Calculated properties

Al2GaInN4 in C2/m, monoclinic, at 5 GPa by LDA -> computed band gap 1.99 eV